Simulation summary

When a single Zr adatom at a B step (with a triangular microfacet) of Pd(111) is calculated with PBEsol (remark: the adatom is metastable, as it's lower once it enters or rearranges the surface; the program warned about an electronic state), the distance to the closest Pd atom at the foot of the step is 2.49 Å, the Bader charge at the step's foot is 1.51 e and the Hirshfeld local magnetic moment magnitude at the bottom of the step is 0.00 μB.